Calculated properties

ScInTe3 (Cmc21); rev-vdW-DF2; formation energy -0.7 eV/atom
Cr3Ni2 (P4/mmm); BEEF-vdW (remark: doubtful: it includes the strain energy of another functional's geometry); formation energy 0.2 eV/atom
Ni2Cu3Ag3Al2 (Pm); TM (remark: doubtful: it includes the strain energy of another functional's geometry); formation energy 0.1 eV/atom
Ca4Pd4AlCd (Pmmm); r2SCAN; formation energy -0.7 eV/atom
ZnCd3STe3 (P3m1); PBEsol+D3(BJ) (remark: doubtful: it includes the strain energy of another functional's geometry); formation energy -0.3 eV/atom
Sc2Rh4ZnIn (R-3m); PET-OMat-S (machine-learned potential); formation energy -0.8 eV/atom
PtV2Te6 (C2/m); MS-B86bl (remark: doubtful: it includes the strain energy of another functional's geometry); formation energy -0.4 eV/atom
CuGaSTe (R3m); TM (remark: doubtful: it includes the strain energy of another functional's geometry); formation energy -0.2 eV/atom